DFT results

formula; system; functional; remark; result
free-standing (010) slab of polar orthorhombic (Pca21) ZrO2 with 2 cation layers; polar axis [001], F-substituted surfaces, 2 O per 27 Å² on each face exchanged for 2 F apiece; r²SCAN+rVV10; "not checked against measurements; the film left that phase as it relaxed, and what it became depends on the search"; separation of cation layers 1 and 2 (layer 1 outermost, mean of the two faces) 2.823 Å
free-standing (110) slab of polar orthorhombic (Pca21) Hf0.5Zr0.5O2 with 8 cation layers; bare slab strained biaxially to -1.5%, with c as the polar axis and Hf planes alternating with Zr planes; r²SCAN+rVV10; not checked against measurements; "separation of cation layers 1 and 2 (layer 1 outermost, mean of the two faces) 1.345 Å; separation of cation layers 2 and 3 (layer 1 outermost, mean of the two faces) 2.216 Å; separation of cation layers 3 and 4 (layer 1 outermost, mean of the two faces) 1.528 Å; separation of cation layers 4 and 5 (layer 1 outermost, mean of the two faces) 2.124 Å"
a free-standing (100) film of 8 cation layers cut from tetragonal (P42/nmc) HfO2; indexed on a 3.6 × 3.6 × 5.2 Å cell, with 3 HCl taken up on each face per 37 Å² cell; r²SCAN+rVV10; not checked against measurements; "separation of cation layers 1 and 2 (layer 1 outermost, mean of the two faces) 1.583 Å; separation of cation layers 2 and 3 (layer 1 outermost, mean of the two faces) 1.903 Å; separation of cation layers 3 and 4 (layer 1 outermost, mean of the two faces) 1.744 Å; separation of cation layers 4 and 5 (layer 1 outermost, mean of the two faces) 1.808 Å"